Calculated properties

We ran HSE06 hybrid DFT on Cs2NaLiGe2F12 (space group No. 5) (remark: doubtful: it includes the strain energy of another functional's geometry) and found that its energy of mixing from CsLiGeF6 and CsNaGeF6 in the P312 structure is 2.999 meV/atom.